With DFT (r2SCAN), we obtain for Rh$_2$CdCu$_3$ (Cmmm, No. 65) a formation energy per atom of 0.05 eV/atom.